Formula & Symmetry & Case & experiment & Theory & Result \\
\hline
monoclinic HfO₂ & P2₁/c & (010) biaxial strain, ε = +2% & unstrained HfO2 (monoclinic, P21/c): thermal conductivity = 1.14 W/(m K) & PET-OMat-S (machine-learned potential) & mean lattice thermal conductivity at 300 K 6.716 W/(m K); mean lattice thermal conductivity at 300 K with a single isotope of each element 6.731 W/(m K) \\
SnZr2S3Se3 & P3m1 & - & - & HSE06+D3(BJ) & lowest optical phonon at the zone centre (negative if imaginary) 25.86 cm⁻¹ \\